DFT results

Si(110):H (one H per top Si atom) plus 6.4 nm⁻² of extra H, recoil ejection of H from the surface, 4.058 eV H recoil perpendicular to and away from the surface, outermost site, 1 H–Si surface bond, cell area 1.25 nm², 0 K, one run
functional: r2SCAN molecular dynamics
restoring force on the hydrogen atom at t = 2.03 fs: 3.07 eV/Å
restoring force on the hydrogen atom at t = 4.65 fs: 2.63 eV/Å
restoring force on the hydrogen atom at t = 8.53 fs: 0.91 eV/Å
restoring force on the hydrogen atom at t = 13.98 fs: 0.39 eV/Å

hydroxylated anatase TiO2(001), with 4.7 terminal OH per nm², recoil ejection of H from the surface, 5.955 eV H recoil perpendicular to and away from the surface, outermost site, 1 H–O surface bond, cell area 1.28 nm², 0 K, one run
functional: r2SCAN molecular dynamics
restoring force on the hydrogen atom at t = 1.71 fs: 5.62 eV/Å
restoring force on the hydrogen atom at t = 4.1 fs: 3.11 eV/Å
restoring force on the hydrogen atom at t = 8.46 fs: 0.90 eV/Å
restoring force on the hydrogen atom at t = 15.19 fs: 0.16 eV/Å